First-principles data

gaseous MoF2(OH), name: difluoro(hydroxo)molybdenum by ωB97M-V//ωB97X-D3(BJ) (remark: a ground state's spin is unsure) => energy of the relaxed anion relative to the anion at the neutral geometry -0.12 eV